{"formula": "wurtzite AlN (10-10) surface", "case": "5.4 Å film", "xc": "RPBE", "valence band maximum below the vacuum level [eV]": 5.5, "observed": "AlN (P63mc): ionisation energy = 9.5 eV (air-exposed epitaxial film, unchanged after sputter and anneal, synchrotron ARUPS)"}
{"formula": "Al4P3N", "case": "2D form", "xc": "DFT (LDA)", "valence band maximum below the vacuum level [eV]": 5.3}
{"formula": "zinc-blende InSb (110) surface", "sg": "#216", "case": "18.4 Å film", "xc": "WC", "valence band maximum below the vacuum level [eV]": 4.4, "observed": "ionisation energy = 4.77 eV (single crystal, (110) face, 300 K, p-type, 5e14 cm-3, photoelectric emission)"}
{"formula": "Janus PtSSe", "sg": "P3m1", "case": "sheet, 1 layer", "xc": "DFT (r2SCAN)", "remark": "doubtful", "valence band maximum below the vacuum level [eV]": 6.6}
{"formula": "trigonal ordered GaP0.5As0.5 (11-20) surface", "sg": "#156", "case": "7.8 Å film", "xc": "PBE0@PBE", "valence band maximum below the vacuum level [eV]": 6.1}
{"formula": "Ca2PbO4", "sg": "Pbam", "case": "(010) surface, 19.8 Å film", "xc": "r²SCAN+rVV10", "valence band maximum below the vacuum level [eV]": 5.2}
{"formula": "hexagonal diamond Si (0001) surface", "sg": "#194", "case": "12.7 Å film, hydrogen-capped", "xc": "DFT-PBEsol", "valence band maximum below the vacuum level [eV]": 4.5}
{"formula": "beta-PtI2 (010) surface", "case": "12.8 Å film", "xc": "DFT-PBEsol", "valence band maximum below the vacuum level [eV]": 5.5}
{"formula": "cubic diamond (C)", "case": "(111) face, 8.2 Å film, hydrogen-capped", "xc": "PW91", "valence band maximum below the vacuum level [eV]": 3.8}
{"formula": "hexagonal LaCuOS (11-20) surface", "sg": "#187", "case": "6.0 Å film", "xc": "hybrid DFT (HSE06)", "valence band maximum below the vacuum level [eV]": 4.4}
{"formula": "Si3N4", "case": "(0001) thin film, about 7 Å thick", "xc": "DFT-PBEsol", "valence band maximum below the vacuum level [eV]": 5.8}
{"formula": "chalcopyrite ZnSnAs2", "sg": "I-42d", "case": "(110) surface, 10.3 Å film", "xc": "SCAN", "valence band maximum below the vacuum level [eV]": 5.0}
{"formula": "Bi2Te2Se", "case": "2D form", "xc": "DFT-PBE", "valence band maximum below the vacuum level [eV]": 5.5}
{"formula": "tetragonal ZrO2 (100) surface", "case": "3.6 Å film", "xc": "DFT-PBEsol", "valence band maximum below the vacuum level [eV]": 6.2}
{"formula": "tetragonal ordered In0.5Al0.5P (100) surface", "sg": "#115", "case": "18.0 Å film", "xc": "DFT-PBEsol", "valence band maximum below the vacuum level [eV]": 5.3}
{"formula": "orthorhombic BaI2", "sg": "Pnma", "case": "(001) surface, 21.7 Å film", "xc": "DFT-PBE", "valence band maximum below the vacuum level [eV]": 5.8}